Calculated properties

| formula | symmetry | method | bulk modulus [GPa] |
|---|---|---|---|
| SrNiCo2O6 | Cmcm | r2SCAN+U | 127 |